Computed values

- P63/mmc BN(0001) on I41/amd HfSiO4(101): r2SCAN+rVV10 with HSE06 band edges valence offset (film less substrate) 0.02 eV, conduction offset (film less substrate) -1.76 eV
- As_Si at the Mo(110)/4H-SiC(0001) interface, 1.22 x 10^14 cm^-2: r2SCAN (remark: a lone dopant may differ; an idealized interface; this method failed its lab check on Si and Ge) shift of the electron barrier (doped less clean) -0.05 eV